formula  symmetry  system  functional  remark  surface energy σ [J/m^2]
BaB6  Pm-3m  (110) surface, 9.0 Å film  DFT-PBEsol  -  2.83
Nb7Ti  I4/mmm, No. 139  (100) surface plane, 6.9 Å thick film  HSEsol  doubtful: it includes the strain energy of another functional's geometry  2.37
NiGe4  P4/nbm  (101) surface, 5.7 Å film  N12  doubtful: it includes the strain energy of another functional's geometry  0.73
Cu4LaSc  P6/mmm, No. 191  (10-10) surface plane, 7.3 Å thick film  DFT-HSE06  doubtful: it includes the strain energy of another functional's geometry  1.21
NaH3ZnO3  P42bc  (100) surface, 10.7 Å film  PET-OMAD-S (machine-learned potential)  -  0.49
SeSiY2  I41/amd, No. 141  (001) surface plane, 8.6 Å thick film  DFT-r2SCAN  -  0.75
VMo2  Cmcm  (110) surface, 12.0 Å film  DFT (LDA)  doubtful: it includes the strain energy of another functional's geometry  3.71
Pt3VZn2  P4/mmm, No. 123  (110) surface plane, 7.8 Å thick film  MACE-MPA-0 (machine-learned potential)  -  1.67
Rh2CuAl  Fm-3m  (110) surface, 8.3 Å film  rev-vdW-DF2  doubtful: it includes the strain energy of another functional's geometry  2.13
BrI2La  P21/m, No. 11  (010) surface plane, 11.4 Å thick film  r2SCAN+D4  doubtful: it includes the strain energy of another functional's geometry  0.36
FeMnSnTa  F-43m, No. 216  (110) surface plane, 10.7 Å thick film  PET-OMat-S (machine-learned potential)  -  1.82
MnAl2  Fddd  (010) surface, 9.8 Å film  DFT (LDA)  doubtful: it includes the strain energy of another functional's geometry  2.44